Calculated properties

| compound | case | method | remark | ¹⁷O Fermi contact term [MHz] | anisotropic part b of the ¹⁷O hyperfine interaction (A∥ = a_iso + 2b) [MHz] | ¹⁷O nuclear quadrupole coupling e²Qq/h [MHz] | local spin population from Voronoi analysis [electrons] |
|---|---|---|---|---|---|---|---|
| α-quartz SiO2 | Al substituting for Si neighboring F substituting for O, charge +1, spin 1/2, about C1 symmetry, nucleus: O with 2 Si at 1.60 to 1.63 Å, 2.53 Å from the atom with the most spin | DD-PBE0 on HSE06 geometries | HSE06, which gave the structure, may spread the hole too far | -13.2 | -11.6 | -5.15 | 0.061 |